First-principles data

NbW2S3Te2Se (Cm) | rVV10 | formation energy: -0.6 eV/atom
Au1 Cu1 In2 Te4 (I-4) | HSE06 | formation energy: -0.4 eV/atom
Ag1 Sc1 Zn2 (F-43m) | LDA (remark: doubtful: it includes the strain energy of another functional's geometry) | formation energy: -0.3 eV/atom
Pb1 Se2 Sr1 (R-3m) | LDA (remark: doubtful: it includes the strain energy of another functional's geometry) | formation energy: -1.4 eV/atom
Ce2YCd9 (Immm) | PET-OMat-S (machine-learned potential) | formation energy: -0.3 eV/atom
Mo1 N4 W1 Zn2 (P-6m2) | r2SCAN+SOC (remark: doubtful: it includes the strain energy of another functional's geometry) | formation energy: -0.4 eV/atom
Cu1 O8 W2 Y1 (P-1) | PBEsol | formation energy: -2.3 eV/atom
Cu1 Mg4 Pt5 (P4/mmm) | MACE-MPA-0 (machine-learned potential) | formation energy: -0.7 eV/atom
Fe2 Hf1 Ni3 (Imm2) | HSE06 | formation energy: -0.2 eV/atom
Bi1 N2 Sc4 Sn1 (P-6m2) | r2SCAN+D3(BJ) | formation energy: -1.4 eV/atom
Hf1 Sb2 V1 Zr5 (Amm2) | WC (remark: doubtful: it includes the strain energy of another functional's geometry) | formation energy: -0.4 eV/atom
Sr2Ni3 (P-3m1) | MACE-MPA-0 (machine-learned potential) | formation energy: -0.1 eV/atom
Cs3K3H4F2 (C2) | r2SCAN+D3(BJ)-ATM+SOC | formation energy: -1.2 eV/atom
Hf5 N2 Zr2 (C2/m) | MS-PBEl (remark: doubtful: it includes the strain energy of another functional's geometry) | formation energy: -0.7 eV/atom
β-H2CoO2 | r2SCAN+rVV10 | formation energy: -1.0 eV/atom [experiment: formation enthalpy = -539.7 kJ/mol (298 K)]
Al2 As3 In2 P1 (Cmm2) | PBEsol | formation energy: -0.3 eV/atom
Pt3 S2 Se6 Sn1 (Pm) | LDA (remark: doubtful: it includes the strain energy of another functional's geometry) | formation energy: -0.4 eV/atom
Ru6 Ta2 Ti3 W1 (Immm) | HSE06 | formation energy: -0.6 eV/atom
Ba2SiSe3S2 (Cm) | r²SCAN | formation energy: -1.5 eV/atom
Cl4 Sc4 Se1 Te3 (Fmm2) | SG4 (remark: doubtful: it includes the strain energy of another functional's geometry) | formation energy: -1.6 eV/atom
As1 Cs1 K1 Mg2 Sb1 (Imm2) | BEEF-vdW | formation energy: -0.6 eV/atom
Mo1 Se5 Te3 V1 W2 (Pm) | LDA (remark: doubtful: it includes the strain energy of another functional's geometry) | formation energy: -0.4 eV/atom
S1 Se3 Sr6 Te2 (C2/m) | SG4 | formation energy: -1.9 eV/atom
Al1 Au5 Pd6 (Immm) | r²SCAN | formation energy: -0.3 eV/atom